m-HfO$_{2}$($\bar{1}$11) surface with mixed hydroxylation, 2.3 bridging and 2.3 terminal OH per nm², reaction Cr(CO)6 → Cr(CO)5* + CO (neutral ligand's displacement), surface cell area 1.31 nm²
functional: r2SCAN+rVV10
remark: not checked against measurements
energy of reaction between isolated reactants and isolated products: 0.12 eV
reaction energy to the adsorbed product state, referenced to the separated reactants, before desorption: -0.52 eV
energy needed to release the adsorbed product into the gas phase: 0.65 eV